a (11-20)-oriented ScAlN2 surface [R-3m] (6.1 Å thick film) was studied in WC, where its ionization energy equals 3.7 eV.

P_S (site 1 of 3) in a sheet of Ge2S3Se (dopant: P, 16.7%) was studied in r²SCAN (remark: doubtful), where its work function equals 6.0 eV.

Sn_i^{0} in HfZrSnS6 [P3m1] (36-atom supercell, referenced to the pure elements) was studied in vdW-DF-cx (remark: doubtful: it includes the strain energy of another functional's geometry), where its formation energy equals 1.0 eV.

A nanosheet of SbNbSe4 [P2/m] (number of layers: 1) was studied in optB88-vdW (remark: doubtful: it includes the strain energy of another functional's geometry), where its formation energy equals -0.4 eV/atom.

a (010)-oriented ZrTi3N4 surface [C2/m] (7.6 Å thick film) was studied in PBE (remark: doubtful: it includes the strain energy of another functional's geometry), where its surface energy equals 2.7 J/m2.

A nanosheet of Bi3SbSe6 was studied in HSE06@PBE, where its calculated widest gap near the Fermi level equals 1.218 eV and its calculated gap between filled and empty levels equals 1.218 eV.

Within PBEsol, Sr3HfTa2O9 [Cmmm] is found to have a density of states within about 0.4 eV of the Fermi level of 0.178 states/eV per atom.

a (11-20)-oriented InGaSb2 surface [P3m1] (11.1 Å thick film) was studied in PBE+D3 (remark: doubtful: it includes the strain energy of another functional's geometry), where its surface energy equals 0.5 J/m2.

Within PBE, Si_Ge^{0} (3-fold site) in SnSi4C3Ge2 [P3m1] (30-atom supercell) is found to have a density of states within about 0.4 eV of the Fermi level of 0.151 states/eV per atom.

A sheet of FeNbSe4 [Cm] (1 layer) was studied in PBE+D3(BJ), where its mean distance to the nearest neighbour equals 2.442 Å, its height between the outermost atoms equals 3.406 Å, its lattice constant a equals 3.377 Å and its lattice constant b equals 5.560 Å.

Sn_Ge^{0} in SnGeSe2 [Pmn21] (32-atom supercell) was studied in LDA, where its calculated widest gap near the Fermi level equals 0.618 eV and its calculated gap between filled and empty levels equals 0.618 eV.

Within PBEsol, V_Sb^{0} in PbSb2O6-type strontium metaantimonate (27-atom supercell, referenced to the pure elements) (remark: doubtful: it includes the strain energy of another functional's geometry) is found to have a formation energy of 13.7 eV.

Within PBEsol, a (010)-oriented orthorhombic nickel germanide surface [Pnma] (6.9 Å thick film) is found to have a work function of 4.7 eV.

Within MACE-MPA-0 (machine-learned potential), V_O^{0} (site 4 of 4) in Ba2LaCu2TlO7 [Pmm2] (26-atom supercell, referenced to the pure elements) is found to have a formation energy of 2.3 eV.

I substituting for S (next to 6 Pb) in Pb3SnS4 [P4/mmm] (25% I) was studied in PBE, where its calculated widest gap near the Fermi level equals 0.411 eV and its calculated gap between filled and empty levels equals 0.000 eV.

Within r2SCAN+D3(BJ)-ATM, Th2Zn [I4/mcm] is found to have a density of states within about 0.4 eV of the Fermi level of 1.006 states/eV per atom.

Within PBEsol, a neutral Sr vacancy in KSrNbPO6 [F-43m] (40-atom cell) is found to have a density of states within about 0.4 eV of the Fermi level of 0.290 states/eV per atom.

Within PBE+D3, Bi2SSe2 [R-3m] is found to have a volume of 28 Å³/atom.

Within r²SCAN, P_Si (site 2 of 3) in Sn3Ge4Si3 [Cm] (substituted fraction x = 1/9) (remark: doubtful: the k-mesh, or the interpolation on it, may be too coarse) is found to have a lattice constant a of 13.72 Å, a lattice constant b of 4.186 Å, a lattice constant c of 10.17 Å and a change in volume per atom of 1.050 %.

Within PBE, a (100)-oriented TiTa2W3 surface [P2/m] (8.4 Å thick film) is found to have a work function of 3.9 eV.

Sb_Se (next to 1 Cd and 3 Zn) in CdZnSSe [P3m1] (substituted fraction x = 1/8) was studied in PBE+D3(BJ) (remark: doubtful: it includes the strain energy of another functional's geometry), where its substitution energy equals 2.3 eV.

a (11-20)-oriented Na2PdC2 surface [P-3m1] (4.5 Å thick film) was studied in r²SCAN, where its ionization energy equals 3.3 eV.

The (001) surface of GeSiN2O [P21] (14.4 Å film) was studied in PBEsol, where its surface energy equals 1.6 J/m2.

The (10-11) surface of alpha-Al2O3 [R-3c] (7.9 Å film) was studied in HSE06@PBE, where its calculated smallest direct gap equals 5.551 eV. Experiment gives bulk Al2O3 (sapphire, R-3c) a band gap of 9.0 eV (300 K).

Within PBEsol, a (100)-oriented GaAlN2 surface [Pmn21] (9.4 Å thick film) is found to have an ionization energy of 5.9 eV.

a (001)-oriented KSbSe2 surface [P2/c] (6.3 Å thick film) was studied in PBE, where its surface energy equals 0.1 J/m2.

Within LDA, a (010)-oriented IrNiSi2 surface [Pmc21] (6.0 Å thick film) is found to have a calculated band gap of 0.0 eV.

Within r2SCAN+D3(BJ)-ATM, P substituting for N (site 2 of 2) in Ta5NbN3 [Cm] (1 in 9) is found to have a density of states within about 0.4 eV of the Fermi level of 0.389 states/eV per atom.

Within vdW-DF-cx, a (11-20)-oriented CdHgZn2S4 surface [P3m1] (4.0 Å thick film) (remark: doubtful: it includes the strain energy of another functional's geometry) is found to have a surface energy of 0.5 J/m2.

Within PBE0@PBE, a (11-20)-oriented GaAlB2N4 surface [P3m1] (7.2 Å thick film) is found to have an electron affinity of 2.1 eV.

Within PBEsol, Pb3ZrHfTiO9 [Pm] is found to have a hole mass (harmonic mean over directions) of 0.544 m_e.

Within revPBE, a (100)-oriented GaAl4P3As2 surface [Imm2] (7.9 Å thick film) (remark: doubtful: it includes the strain energy of another functional's geometry) is found to have a surface energy of 0.7 J/m2.